Computed values

## diamond cubic Si in Fd-3m, Pt on Si's site next to interstitial Na, charge 0, spin 1/2, about C1 symmetry, nucleus: Si with 4 Si at 2.35 to 2.36 Å, 5.93 Å from the atom with the most spin
HSE results
remark: the ground state is unsure; the isotropic part lacks core polarization
²⁹Si HFC Axx (principal value of smallest magnitude): -17.5 MHz
intermediate-magnitude principal value of the ²⁹Si hyperfine tensor: -18.1 MHz
largest-magnitude principal value of the ²⁹Si hyperfine tensor: -29.1 MHz

## rutile SnO2 in P42/mnm, F on O's site next to Ga on Sn's site, charge +1, spin 1/2, about Cs symmetry, nucleus: Sn with 6 O at 2.05 to 2.09 Å, 4.86 Å from the atom with the most spin, mean of 2 alike
DD-PBE0 on HSE06 geometries results
local spin population from Voronoi analysis: 0.000 electrons

## ferroelectric orthorhombic hafnium dioxide, N-Al pair (N(O)–Al(Hf)), charge +3, spin 1/2, on the O site with 3 Hf at a mean 2.10 Å, about C1 symmetry, nucleus: Hf with 7 O at 2.09 to 2.25 Å, 3.17 Å from the atom with the most spin
DD-PBE0 on HSE06 geometries results
remark: the electron may be partly the host's own
local spin population from Voronoi analysis: 0.005 electrons

## amorphous gallium zinc oxide with an atomic Ga:Zn ratio of 5:1, O atom (bonded to 1 Ga and 2 Zn at 1.80 to 1.95 Å), defect-free quenched configuration #5
r²SCAN results
remark: such values missed their lab check; a learned potential made the glass
¹⁷O NMR quadrupolar coupling parameter C_Q: 5.31 MHz
quadrupolar asymmetry parameter ηQ: 0.55

## 4H-SiC in P63mc, Ge on Si's site next to a vacancy of C, 4H polytype, charge 0, on the C site with 4 Si at 1.89 Å and the Si site with 4 C at 1.89 to 1.90 Å, atom: Ge with 3 C at 1.96 to 2.10 Å, part of the defect
r²SCAN results
remark: the vacancy's electrons may be shared out unevenly
net Bader charge on Ge in the ground state: 0.94 e

## bixbyite yttrium(III) oxide, Cu replacing Y (Cu(Y)), charge -1, spin 1/2, on the Y site with 6 O at a mean 2.28 Å, about C1 symmetry, nucleus: Y with 6 O at 2.24 to 2.37 Å, 4.06 Å from the atom with the most spin
HSE results
remark: hardly checked against measurements for such a metal; the isotropic part lacks core polarization
⁸⁹Y Fermi contact coupling a_iso: -1.46 MHz
anisotropic ⁸⁹Y hyperfine parameter b (A∥ = a + 2b): -0.27 MHz

## amorphous Ga-Zn oxide (Ga:Zn = 1:5), O atom (bonded to 2 Ga and 1 Zn; 2.88 Å from the defect) at an O vacancy holding one H (charge +1; as H on metal; the missing O was bonded to 2 Ga and 1 Zn; nearest metals Ga at 1.9 Å, Ga at 2.0 Å, Zn at 2.6 Å, Zn at 3.0 Å and Zn at 3.4 Å)
HSE06 on r2SCAN geometries results
remark: such values missed their lab check; a learned potential made the glass
¹⁷O NMR quadrupolar coupling parameter C_Q: -4.24 MHz

## step in which adsorbed CCHCH2CHCCHCHC and adsorbed O react to give adsorbed CCHCHCHCCHCHC and adsorbed OH on Pt(111)
r2SCAN+rVV10//rev-vdW-DF2 results
remark: not checked against measurements
reaction energy with each species adsorbed separately: 0.25 eV

## amorphous In-Ga-Zn-O (In:Ga:Zn = 1:3:2), O atom (bonded to 1 In and 2 Ga; 3.69 Å from the defect) at interstitial H (charge +1; as a hydroxyl; nearest metals Ga at 2.4 Å, Zn at 2.6 Å, In at 3.0 Å, Ga at 3.1 Å and Zn at 3.3 Å)
r²SCAN results
remark: such values missed their lab check; a learned potential made the glass; the sign means little, as η is near 1
¹⁷O NMR quadrupolar coupling parameter C_Q: 4.65 MHz
quadrupolar asymmetry parameter ηQ: 0.93

## bare tetragonal SrTiO3(001), SrO-ended, ordered monolayer of the sulfonic acid C18H38O3S (R-SO3H → RSO3* + H*, R = octadecyl, H* on a surface anion), grafting density 2.2 molecules/nm², 2 per simulation cell
rev-vdW-DF2 results
remark: this kind of calculation missed its lab check; such tilts were far too large
average tail tilt angle from the surface normal: 66.5 degrees

## amorphous indium gallium oxide with an atomic In:Ga ratio of 1:2, O atom (bonded to 3 Ga; 3.19 Å from the defect) at interstitial H (charge +1; as a hydroxyl; nearest metals Ga at 2.2 Å, Ga at 2.4 Å, Ga at 2.5 Å, In at 2.9 Å and Ga at 3.3 Å)
r²SCAN results
remark: such values missed their lab check; a learned potential made the glass
¹⁷O NMR quadrupolar coupling parameter C_Q: 4.12 MHz
quadrupolar asymmetry parameter ηQ: 0.40

## intermetallic ScAl in Pm-3m, no. 221, isolated 1.91 nm thick (110) slab, 8-monolayer film, J ∥ [1-10], 300 K
r²SCAN results
remark: not checked against measurements
ballistic conductance per unit width: 9.65 G₀/nm
ballistic Landauer conductance per cross-sectional area G/A: 0.392 ×10¹⁵ S/m²
ratio of ballistic conductance per cross-sectional area to that of the bulk: 1.01
(σ/τ)/(σ/τ)_bulk at equal constant τ: 0.766

## bare Rh(111), band of the rock of CH2 bonded to C and Zn (one mode per cell) at the reacting site after the step ZnEt2 → ZnEt* + Et*, 1.0 nm² cell
GGA-PBEsol results
remark: such values missed their lab check in r2SCAN+rVV10; the product may have lower forms
harmonic frequency ω: 590 cm^-1

## lone Ag adatom at a square-microfaceted A step on Cu(111)
GGA-PBEsol results
energy change for attachment to the step from the lower terrace, relative to the terrace site: -0.514 eV

## amorphous In-Ga-Zn-O (In:Ga:Zn = 1:1:2), O atom (bonded to 3 In and 1 Ga; to 3 In and 1 Zn without the defect; 3.61 Å from the defect) at an O vacancy holding one H (charge -1; as H on metal; the missing O was bonded to 1 In, 1 Ga and 2 Zn; nearest metals In at 1.7 Å, Zn at 2.1 Å, Zn at 2.2 Å, Ga at 2.6 Å and Ga at 3.5 Å)
r²SCAN results
remark: not checked against measurements; a learned potential made the glass; metals trap two of the electrons, and in HSE06 such forms are almost never as stable as charge +1; without the cell's charged background, about 0.2 eV higher per unit of positive charge; with the core hole its sign may differ
O 1s binding energy shift in the initial-state approximation, relative to the O mean in the pristine film: -0.05 eV
initial-state ΔBE(O 1s) vs. the same atom without the defect: -0.29 eV

## aqueous oxidation of the Si-H bond of Si(CH3)3-H (a cluster model of hydrogen-rich SiC or SiCO) by peracetic acid, concerted oxidation with 3 additional explicit waters, etchant concentration 1 mol L⁻¹
r2SCAN-D4/SMD//B3LYP-D4 results
remark: this method missed its lab check; the change with temperature is unreliable; B3LYP-D4 and ωB97M-V disagree, so the saddle may be misplaced
log10 of the Eyring rate constant per bond (s⁻¹) at 80 °C and 1 M etchant: 1.7

## interstitial O in amorphous In-Ga-Zn-O with an In:Ga:Zn atomic ratio of 1:1:4
HSE results
remark: a learned potential made the glass; not checked against measurements; it may sooner change its charge at most sites; a lower hop is often missed
standard deviation over sites of the lowest single-hop barrier (charge 0, the O-O bond passes to another pair of O): 0.35 eV

## thermal ALD of CoSi2 on Co/Si-terminated CoSi2(110) from Co(CH2CHCH2)(CO)3, then SiH2Cl2, doses: 10 Pa for 2 s then 100 Pa for 10 s, with 5 s purges
a mean-field microkinetic model on RPBE//rev-vdW-DF2 (worse than guessing on published processes) results
remark: this model missed its lab check; the model has no sink for the precursor's carbon, so any that stays limits growth; some by-products' volatility is assumed; saturation is unsure, as dense layers rebuild the surface; no growth of CoSi2; that may be false, as this functional puts deposition too far uphill
net growth per cycle of cobalt at a deposition temperature of 100 °C: 0.00 atoms/nm²
net growth per cycle of silicon at a deposition temperature of 100 °C: 0.00 atoms/nm²
net growth per cycle of cobalt at a deposition temperature of 200 °C: 0.00 atoms/nm²
net growth per cycle of silicon at a deposition temperature of 200 °C: 0.00 atoms/nm²
net growth per cycle of cobalt at a deposition temperature of 300 °C: 0.00 atoms/nm²
net growth per cycle of silicon at a deposition temperature of 300 °C: 0.00 atoms/nm²

## reaction HfCpCl2* → HfCpCl* + Cl* on Si-terminated HfSi(210) (axes b < c < a)
rev-vdW-DF2 results
remark: this method missed its lab check
intrinsic activation energy of the surface step, from the adsorbed reactant: 0.61 eV

## terbium-doped tetragonal Hf0.5Zr0.5O2 (space group P42/nmc) with Tb on 6.25% of its cation sites and compensating vacancies on 1.56% of its O sites, fully relaxed, single Hf15Zr15Tb2O63 SQS
GGA-PBEsol results
remark: not checked against measurements
shortest pseudocubic lattice parameter: 5.075 Å
pseudocubic lattice parameter bpc, with apc ≤ bpc ≤ cpc: 5.087 Å
max(apc, bpc, cpc): 5.154 Å

## initially bare Al(100), then modified (added F: 25.1 per nm²), recoil ejection of F from the surface, kick along the outward normal to the F atom, which has 2 F-Al bonds to the surface and is outermost, 1.27 nm² cell at 0 K, one trajectory after a recoil of 9.64 eV
r2SCAN molecular dynamics results
remark: the fragment may still share charge with the slab where its flight was stopped
restoring force on the fluorine atom at t = 5.58 fs: 4.13 eV/Å
restoring force on the fluorine atom at t = 11.89 fs: 3.91 eV/Å
restoring force on the fluorine atom at t = 18.01 fs: 3.04 eV/Å
restoring force on the fluorine atom at t = 26.65 fs: 2.00 eV/Å
restoring force on the fluorine atom at t = 36.89 fs: 0.11 eV/Å

## Sr-Hf co-doped wurtzite GaN with 8.33% Sr and 8.33% Hf on the cation sites, fully relaxed, single Ga40Sr4Hf4N48 SQS
r2SCAN+rVV10 results
remark: not checked against measurements
thickness coupling coefficient kt²: 2.5 %

## Li-Si co-doped wurtzite AlN with 12.5% Li and 25% Si on the cation sites, fully relaxed, single Al30Si12Li6N48 SQS
r2SCAN+rVV10 results
average AIM (Bader) charge of Si: 3.15 e

## α-aluminium oxide in R-3c, no. 167, Ga-Ca pair (Ga(Al)–Ca(Al)), charge 0, spin 1/2, about C1 symmetry, nucleus: Al with 6 O at 1.81 to 2.03 Å, 2.0 Å from the atom with the most spin
r2SCAN on HSE06 geometries results
remark: the isotropic part lacks core polarization
a_iso(²⁷Al): -12.7 MHz
²⁷Al anisotropic hyperfine constant b (A∥ = a + 2b): -0.50 MHz